First-principles data

formula & system & method & remark & result \\
\hline
gaseous BH(OH2) & name: aquahydridoboron & binary-encounter-Bethe (BEB) theory on G0W0 levels//ωB97X-D3(BJ) & not checked against measurements; a structure keeps a stray imaginary mode & incident electron energy at maximum ionization cross section 62 eV \\
reaction SiH3Cl* → SiH2Cl* + H* on Si-terminated tetragonal MoSi2(112) precovered with 4.0 PF3 per nm² & in-plane cell area 1.24 nm² & r2SCAN+rVV10//rev-vdW-DF2 & the same calculation in rev-vdW-DF2 missed its lab check on clean surfaces' barriers; the layer has a lower arrangement that the search missed; the search may have missed a lower arrangement of the layer & ETS − E(gas-phase reactant) -0.03 eV; change in transition-state energy from the clean surface, with both energies relative to the gas -0.04 eV \\